[PET-MAD-S 1.6 (machine-learned potential)] Ba2LaRh (101) (P4/nmm, No. 129), film 12.0 angstroms in thickness: surface formation energy = 0.52 J/m²
[vdW-DF-cx] IrPd3 (100) (I4/mmm, No. 139), film 5.8 angstroms in thickness (remark: doubtful: it includes the strain energy of another functional's geometry): surface formation energy = 2.46 J/m²
[PBEsol] Cu3Ge (111) (Pm-3m, No. 221), film 14.8 angstroms in thickness: surface formation energy = 1.09 J/m²
[r²SCAN] Pt6Cu5As (001) (Immm, No. 71), film 11.8 angstroms in thickness: surface formation energy = 2.07 J/m²
[HSE06] HfPtNiZn (100) (I-4m2, No. 119), film 7.9 angstroms in thickness (remark: doubtful: it includes the strain energy of another functional's geometry): surface formation energy = 1.92 J/m²
[HSEsol] Pd3Sb2 (010) (Ibam, No. 72), film 21.7 angstroms in thickness (remark: doubtful: it includes the strain energy of another functional's geometry): surface formation energy = 0.69 J/m²
[optB88-vdW] LaY5Bi6 (010) (C2/m, No. 12), film 20.0 angstroms in thickness (remark: doubtful: it includes the strain energy of another functional's geometry): surface formation energy = 1.08 J/m²
[N12] SrZnOTe (11-20) (P63mc, No. 186), film 8.3 angstroms in thickness (remark: doubtful: it includes the strain energy of another functional's geometry): surface formation energy = 0.37 J/m²
[PET-MAD-S 1.6 (machine-learned potential)] Ta3W2Mo2 (010) (P-1, No. 2), film 17.9 angstroms in thickness (remark: doubtful: a label or description may not fit the structure that was computed): surface formation energy = 3.41 J/m²
[PBEsol] LaRuSn (001) (C2/m, No. 12), film 5.0 angstroms in thickness: surface formation energy = 0.79 J/m²
[EAM (force field)] Al (P4132), (001) surface, 6.9 Å film: surface formation energy = 0.93 J/m² [expt.: Al (Fm-3m): mean surface energy 1.1 J/m² (300 K, approximate)]
[r2SCAN+SOC] BaAu2GaAl (100) (P4/nmm, No. 129), film 6.9 angstroms in thickness (remark: doubtful: it includes the strain energy of another functional's geometry): surface formation energy = 0.77 J/m²
[EAM (force field)] Ag5Cu4 (I4/mmm), (101) surface, 11.3 Å film: surface formation energy = 1.26 J/m²
[HSE06] Ba2ThCu2S5 (010) (C2/m, No. 12), film 8.1 angstroms in thickness: surface formation energy = 0.70 J/m²
[PBEsol] MgPb4S4Se (110) (C2/m, No. 12), film 11.6 angstroms in thickness: surface formation energy = 0.47 J/m²
[PBEsol] MgHfSn2 (R-3m), (10-10) surface, 5.7 Å film: surface formation energy = 0.95 J/m²